Computed values

With DFT (r2SCAN), we obtain for a (110)-oriented surface of YAG (yttrium aluminum garnet) [#230] a surface energy of 2.31 J/m2.
Calculations on a (111)-oriented surface of cubic Au3Sb4Tm3 [#220] with DFT (r2SCAN) (remark: may be polar) yield a surface energy of 0.97 J/m2.